Compound	Space group	Theory	net spin moment [Bohr magnetons per atom]
CuGdO3	Pnma	r2SCAN	0.00
Ra2CdOsO6	Fm-3m	r2SCAN	0.00
NiCd2Rb3Cl9	P-3m1	r²SCAN+U+rVV10	0.00
TiRb3Se3	C2/m	r²SCAN+rVV10	0.00
TlGe2VBr8	P-3	r²SCAN+U+rVV10	0.00
RaCeMn2O5	P4/mmm	r²SCAN+U	0.08
Mn3Fe2SiC	Cmcm	r2SCAN	0.00
V5TlSe8	Cm	r2SCAN	0.71
InPd4Mn2Sb	R-3m	r2SCAN	1.11
NpO2H2Cl	P2_1/m	r2SCAN	0.00
Cu3CaO4	Pm-3n	r2SCAN	0.00
Cr2Ga3Y3O12	Ia-3d	r²SCAN+U	0.00
Zn2Ir4FeZr	P4/mmm	r2SCAN	0.53
matlockite-type CeOBr	-	r²SCAN+rVV10	0.33
InZrSc6	P4/mmm	r2SCAN	0.00
TlMo2O2Cl7	P-1	r²SCAN+U+rVV10	0.00
VUNaO5	C2/c	r²SCAN+U	0.25
Tl2VIBr5	Imm2	r²SCAN+U+rVV10	0.00
NbCoNaS3	P2_1/m	r2SCAN	0.00
KEu4F10	I4/m	r2SCAN	1.80
La7NBr12	R-3	r²SCAN+rVV10	0.10
RuCoSc2	Fm-3m	r2SCAN	0.00
CrCaF5	P2_1/c	r²SCAN+U	0.43
CeCu3Cr4O12	Im-3	r²SCAN+U	0.05
UNaSiO5	C2/c	r²SCAN+U	0.00
Au2CuMn	P4/mmm	r2SCAN	1.09
SrCu(CO3)2	P-1	r²SCAN+U	0.10
ZnYb2Se4	Fd-3m	r²SCAN+rVV10	0.00
CrAlIn2O6	R3	r²SCAN+U	0.30
Ni6Zr3Si2	Im-3m	r2SCAN	0.08
Sc4CoRh2Au	R-3m	r2SCAN	0.00
KGeH2F8	P-1	r2SCAN	0.08